rev-vdW-DF2 gives Al(CH3)F2* → Al(CH3)F* + F* on Mo(111) a breaking Al-F bond distance at the TS of 3.73 Å, a ν_imag of the transition state (magnitude, slab frozen) of 82 cm^-1, a transition-state net Bader charge of the adsorbate of -0.66 e and a ZPE correction to the forward barrier of -0.03 eV.
rev-vdW-DF2 predicts that AlH2F* dissociation to AlH2* + F* on the CoAl(110) surface exposing both Al and Co has a breaking Al-F bond distance at the TS of 2.79 Å, a ν_imag of the transition state (magnitude, slab frozen) of 96 cm^-1, a transition-state net Bader charge of the adsorbate of -0.17 e and a ZPE correction to the forward barrier of 0.00 eV.